Computed values

1. InLiS (space group #28): PBEsol (remark: doubtful: it includes the strain energy of another functional's geometry) formation enthalpy -0.67 eV/atom
2. TaNb₂N₃ (space group #164): PET-OMAD-S (machine-learned potential) formation enthalpy -1.16 eV/atom
3. MnCu₃ (space group #221): MACE-MPA-0 (machine-learned potential) (remark: not the ground state) formation enthalpy 0.09 eV/atom
4. Na6BiSbO8 (space group P2): LDA (remark: doubtful: it includes the strain energy of another functional's geometry) formation enthalpy -1.78 eV/atom
5. GaAl₂P₂As (space group #44): PET-OMat-S (machine-learned potential) formation enthalpy -0.52 eV/atom
6. BiTaO4 (space group Cmmm): PBE (remark: doubtful: it includes the strain energy of another functional's geometry) formation enthalpy -2.05 eV/atom
7. Ge₃Si₂ (space group #160): PET-OMat-S (machine-learned potential) formation enthalpy 0.02 eV/atom
8. Mo₂S₃Se (space group #156): r2SCAN (remark: doubtful: it includes the strain energy of another functional's geometry) formation enthalpy -0.92 eV/atom
9. WCu (space group #166): PBE formation enthalpy 0.41 eV/atom
10. WNb₂ (space group #69): PET-OMat-S (machine-learned potential) formation enthalpy -0.01 eV/atom
11. Sr2ZrHfO6 (space group Amm2): TPSS (remark: doubtful: it includes the strain energy of another functional's geometry) formation enthalpy -3.38 eV/atom
12. Sn₂Si₃Ge₅ (space group #8): PET-OMAD-S (machine-learned potential) formation enthalpy 0.06 eV/atom
13. TiO₂ (space group #62): PBE formation enthalpy -3.02 eV/atom; vs experimental value: TiO2 (phase not stated): formation enthalpy = -938.7 kJ/mol (298 K)
14. RbCu₄S₃ (space group #123): PBEsol formation enthalpy -0.45 eV/atom
15. Zn₇S₃Se₂Te₂ (space group #44): PBE formation enthalpy -0.65 eV/atom
16. Sn₃ZnO₄ (space group #12): LDA formation enthalpy -1.38 eV/atom
17. GeSSe (space group #10): SCAN (remark: doubtful: it includes the strain energy of another functional's geometry) formation enthalpy -0.17 eV/atom
18. Sn₄GeSi₃ (space group #6): PW91 (remark: doubtful: it includes the strain energy of another functional's geometry) formation enthalpy 0.14 eV/atom
19. TiC (space group P-6m2): LDA formation enthalpy -0.22 eV/atom; vs experimental value: TiC (Fm-3m): formation enthalpy = -184.1 kJ/mol (298.15 K, oxygen bomb calorimetry)
20. BaBe2V2O8 (space group P-3m1): PBE+U formation enthalpy -2.83 eV/atom
21. TiVW2N2 (space group C222): PBE formation enthalpy -0.63 eV/atom
22. GeSi₂N₄ (space group #122): r2SCAN formation enthalpy -0.83 eV/atom
23. Li₄CaSe₂I₂ (space group #123): LAK (remark: doubtful: it includes the strain energy of another functional's geometry) formation enthalpy -1.51 eV/atom
24. ScBN₂ (space group #187): rVV10 formation enthalpy 0.03 eV/atom